DFT results

Within DFT (LDA), tetragonal Al<sub>2</sub>As<sub>2</sub>GaP [#119] (-2% [001] uniaxial strain) is found to have a calculated minimum direct band gap of 1.308 eV.